Calculated properties

According to HSE06, the MnFeCoNi (100) surface in I-4m2 (5.2 Å slab) has a density of states within about 0.2 eV of the Fermi level of 0.189 states/eV per atom, a spin polarisation near the Fermi level of 31.39 % and a largest spin moment on one atom of 4.210 μB.
At the optB86b-vdW level, Ga2Al3As3Sb2 in Imm2 shows a theoretical band gap of 0.67 eV.
According to optB86b-vdW, the Y2Pd2In (100) surface in P4/mbm (7.7 Å slab) has a theoretical band gap of 0.00 eV.
At the r2SCAN level, the Ta3Mo (100) surface in P2_1/m (10.6 Å slab) shows a surface energy of 3.05 J/m2.
According to BEEF-vdW, the Sn5GeSe6 (010) surface in C2/m (6.2 Å slab) has a work function of 4.43 eV.
According to HSE06, HfTi3Mo4C8 in P2/m has a density of states within about 0.4 eV of the Fermi level of 0.251 states/eV per atom.
At the MACE-MPA-0 (machine-learned potential) level, Ti3Fe2Pd in P4/mmm (remark: without LO-TO splitting) shows a highest zone-center phonon of 299 cm-1.
At the HSE06 level, a molybdenum-for-yttrium substitution in monoclinic YNbO4 (substituted fraction x = 1/4) (remark: doubtful: differences from other cells or methods may come from unequal k-meshes, smearings or other settings) shows a largest spin moment on one atom of 2.528 μB.